Computed values

decomposition of surface-bound CH3C(C)C(CH)CH3 to surface-bound CH3C(C)C(C)CH3 and hydrogen adatom on Ru(10-11); r²SCAN+rVV10//rev-vdW-DF2 (remark: the same calculation in rev-vdW-DF2 missed its lab check); forward activation barrier from the adsorbed reactant: 0.46 eV